Simulation summary

Crystal, Case, Theory, Remark, Result
"3C-SiC(001)-2×1, otherwise covered with H", "reaction H(g) + NH2* → NH* + H2(g) (abstraction by a radical) at a surface Si atom, with an H-terminated Si neighbour, 1.52 nm² supercell", rev-vdW-DF2//r2SCAN+rVV10, not checked against measurements, "reaction energy from separated reactants to separated products -0.35 eV; ΔE_rxn from the separated reactants to the adsorbed products, prior to desorption -0.42 eV; energy needed to release the adsorbed product into the gas phase 0.06 eV"
dissociation of adsorbed SiI₃ into SiI₂* and I* on Si-terminated Mo₅Si₃(110), -, optB88-vdW//rev-vdW-DF2, not checked against measurements, ΔE of reaction with adsorbates at infinite separation -0.99 eV
SiH₂OC(CF₃)(CHC(CF₃)(O))* → SiHOC(CF₃)(CHC(CF₃)(O))* + H* on Rh(100), -, RPBE//rev-vdW-DF2, not checked against measurements, ΔE of reaction with adsorbates at infinite separation -0.86 eV
bare β-Si3N4(0001), "reaction SiH2(NEt2)2 → SiH2(NEt2)* + NEt2* (dissociative adsorption), in-plane supercell area of 1.50 nm²", RPBE//r2SCAN+rVV10, not checked against measurements, E_product − E_separated reactants at the lowest-energy site found -2.00 eV
the reaction Al(CH3)3* → Al(CH3)2* + CH3* on Al/Ni-terminated NiAl(110) precovered with 3.0 (EtCp) per nm², 1.64 nm² cell, RPBE//rev-vdW-DF2, this method puts whole depositions too far uphill; it may split as it lands, ΔE of reaction with adsorbates at infinite separation 0.03 eV
"cyclo[CH₂CH₂CH₂CH₂CH]* + * → cyclo[CH₂CH₂CH₂CHCH]* + H* on Si/Ti-terminated TiSi₂(131) in the C54 structure, Miller indices referred to axes with a < b < c", -, optB88-vdW//rev-vdW-DF2, not checked against measurements, ΔE of reaction with adsorbates at infinite separation 0.28 eV
splitting of surface-bound SiH₂Cl₂ into adsorbed SiHCl₂ and one hydrogen adatom on the silicon-terminated (110) face of Mo₃Si precovered with 5.9 iodine atoms per square nanometer, in-plane cell area 1.35 nm², rev-vdW-DF2, not checked against measurements; an adsorbed state may be short-lived, ΔE of reaction with adsorbates at infinite separation 0.88 eV
GaN(0001) with 0.75 ML Cl (relative to top-layer Ga), "ligand transfer Cl* + HCOOH → HCOO* + HCl, which hands HCOO to a top Ga atom (originally bonded to 3 N and 2 Cl), surface area of 1.05 nm² per cell", HSE06-D3(BJ)//r2SCAN+rVV10, not checked against measurements; other bonds change too; the polar slab has an unscreened field; the product has a lower form, reaction energy from the separated reactants to the separated products 0.56 eV
elementary step CHCHCHCHC* → CHCHCHC* + CH* over Al/Cu-terminated η2-CuAl(001) with lattice axes ordered b < c < a, -, rev-vdW-DF2, not checked against measurements, ΔE of reaction with adsorbates at infinite separation 0.42 eV
clean TiO₂ anatase (101), "reaction SiH3* → SiH2* + H* (further dissociation; following SiH3(NiPr2) → SiH3* + NiPr2*; the grafted Si is bonded to one O of the surface), A = 1.16 nm² per surface cell", r2SCAN+rVV10, not checked against measurements, ΔE_rxn 0.96 eV; ΔE to the best-site product found 0.10 eV
the reaction Al(EtCp)Cl* → Al(EtCp)* + Cl* on Al/Ru-terminated RuAl(110), -, RPBE//rev-vdW-DF2, "this method puts whole depositions too far uphill; an adsorbate's ring lies on the surface, and has nearly left its metal", ΔE of reaction with adsorbates at infinite separation -0.15 eV
elementary step CH₃OH* ⟶ CH₃O* + H* on a Ru(0001) surface precovered with hexafluoroacetylacetonate at 1.3 nm⁻², "1.59 nm² cell, hfac: hexafluoroacetylacetonate", rev-vdW-DF2, not checked against measurements, ΔE of reaction with adsorbates at infinite separation -0.46 eV
the reaction SiClF3* → SiClF2* + F* on Co/Si-terminated CoSi2(110), -, RPBE//rev-vdW-DF2, not checked against measurements, ΔE of reaction with adsorbates at infinite separation -0.16 eV
Si₃H₈* → SiH₃SiHSiH₃* + H* on Co/Si-terminated CoSi(100) with 3.2 Me-amd per nm², "1.56 nm² cell, Me-amd: N,N'-dimethylacetamidinate", rev-vdW-DF2, not checked against measurements; it may split as it lands; the layer rearranges into a lower form than its reference; the layer has a lower arrangement that the search missed, ΔE of reaction with adsorbates at infinite separation 0.56 eV
Si₂H₆* → 2 SiH₃* on Si-terminated tetragonal WSi₂(112) with 16.9 F/nm² preadsorbed, in-plane cell area 1.24 nm², rev-vdW-DF2, "not checked against measurements; the surface itself rearranges; the layer rearranges into a lower form than its reference; the layer rearranges into a higher form than its reference, and a lower one may exist; the layer has a lower arrangement that the search missed; may include a further rebuilding of the surface", ΔE of reaction with adsorbates at infinite separation 0.95 eV
decomposition of surface-bound CH₃CH₂I to surface-bound CH₃CHI and H on Ir(111) with 7.8 coadsorbed CO per nm², in-plane cell area 1.03 nm², rev-vdW-DF2, "not checked against measurements; the layer rearranges into a higher form than its reference, and a lower one may exist; an adsorbed state may be short-lived", ΔE of reaction with adsorbates at infinite separation 0.37 eV